DFT results

hybrid DFT (HSE06) predicts that the Nb_Zr-V_O associate in monoclinic zirconia (space group #14) (charge -1, spin 1, on the O site with 4 Zr at a mean 2.21 Å, about C1 symmetry, nucleus: Zr with 6 O at 2.01 to 2.32 Å, 3.3 Å from the atom with the most spin) (remark: hardly checked against measurements for such a metal; the isotropic part is numerically unsure by about 3 MHz; the isotropic part lacks core polarization) has an isotropic ⁹¹Zr hyperfine coupling a of 7.02 MHz.